Formula & Symmetry & Theory & Result \\
\hline
F$_{6}$FeIRb$_{2}$ & #139 & r2SCAN+U & m* of holes parallel to the (001) plane 4.9 mₑ \\
AuPoRb & #51 & r2SCAN+rVV10 & a-axis hole mass m$_{h}$,a 0.12 mₑ; effective hole mass along the crystallographic c axis 0.81 mₑ; m$_{h}$* (∥ b) 6.9 mₑ \\
C$_{34}$H$_{22}$N$_{6}$O$_{14}$Zn$_{4}$ & #2 & r2SCAN+rVV10 & hole mass along an axis tilted 16° from [1−10] 8.2 mₑ; hole mass along an axis tilted 15° from [11−1] 26 mₑ \\
C15H12Br2N2 & P-1 & r2SCAN+rVV10 & hole mass along an axis tilted 14° from [10−1] 3.2 mₑ; hole mass along an axis tilted 17° from [101] 6.2 mₑ; hole effective mass m$_{h}$* at 7° from the b* axis 17 mₑ \\
FrNa2SbS4 & I-42m & r2SCAN+rVV10 & m* of holes parallel to the (001) plane 1.7 mₑ; effective hole mass along the crystallographic c axis 4.4 mₑ \\
C$_{6}$H$_{4}$AgNO$_{2}$ & #14 & r2SCAN+rVV10 & hole mass along an axis tilted 5° from [10−1] 2.5 mₑ; hole mass along an axis tilted 6° from [101] 3.6 mₑ; m$_{h}$* (∥ b) 13 mₑ \\
Na$_{2}$NpS$_{4}$Tl & #10 & DFT-r2SCAN & hole band mass in a direction inclined at 4° to [001] 0.48 mₑ; m$_{h}$* (∥ b) 2.1 mₑ; hole eff. mass (4° from bc-plane normal) 4.4 mₑ \\
Rb2TcI2Cl4 & I4/mmm & r2SCAN+rVV10 & m* of holes parallel to the (001) plane 2.3 mₑ; effective hole mass along the crystallographic c axis 0.88 mₑ \\
Mg$_{2}$NaP$_{2}$Rb & #99 & r2SCAN+rVV10 & m* of holes parallel to the (001) plane 0.64 mₑ; effective hole mass along the crystallographic c axis 10 mₑ \\
CeLi2F6 & #162 & DFT-r2SCAN & m* of holes parallel to the (001) plane 3.9 mₑ; effective hole mass along the crystallographic c axis 4.7 mₑ \\
C$_{18}$H$_{30}$Cl$_{2}$O$_{2}$P$_{2}$PtS$_{2}$ & #2 & r2SCAN+rVV10 & valence-band hole effective mass at an angle of 8° to the reciprocal axis c* 1.5 mₑ; hole mass along an axis tilted 3° from [110] 5.9 mₑ; hole mass along an axis tilted 7° from [1−10] 38 mₑ \\
sarcopside-type Mg$_{3}$O$_{8}$P$_{2}$ & - & DFT-r2SCAN & hole band mass in a direction inclined at 4° to [001] 2.2 mₑ; hole eff. mass (4° from bc-plane normal) 4.8 mₑ; m$_{h}$* (∥ b) 7.9 mₑ \\